crystal  symmetry  case  functional  result
LaO6PdSb  No. 149  hole-type charge carriers  HSE06 with spin–orbit coupling  thermoelectric power at 300 K and a carrier density of 1e+18 cm⁻³ 686 uV/K; thermoelectric power at 300 K and a carrier density of 1e+19 cm⁻³ 488 uV/K; thermoelectric power at 300 K and a carrier density of 1e+20 cm⁻³ 298 uV/K; thermoelectric power at 300 K and a carrier density of 1e+21 cm⁻³ 149 uV/K
chalcopyrite CdGeP2  I-42d  -  r2SCAN  average vibrational frequency of the cadmium atoms 100 cm-1; average vibrational frequency of the germanium atoms 192 cm-1; average vibrational frequency of the phosphorus atoms 297 cm-1
GaHgSbTe  No. 160  -  HSE06 with spin–orbit coupling  σ_aa/τ at zero doping and T = 300 K 0.33 ×10¹⁸ per Ω m s; σ_aa/τ at zero doping and T = 600 K 1.0 ×10¹⁸ per Ω m s; σ_aa/τ at zero doping and T = 900 K 2.0 ×10¹⁸ per Ω m s; intrinsic c-axis conductivity normalised by the relaxation time τ at 300 K 0.13 ×10¹⁸ per Ω m s; intrinsic c-axis conductivity normalised by the relaxation time τ at 600 K 0.49 ×10¹⁸ per Ω m s; intrinsic c-axis conductivity normalised by the relaxation time τ at 900 K 0.98 ×10¹⁸ per Ω m s
europium stannate pyrochlore  -  -  r2SCAN  Sn–O nearest-neighbor distance 2.06 Å; Eu–O nearest-neighbor distance 2.27 Å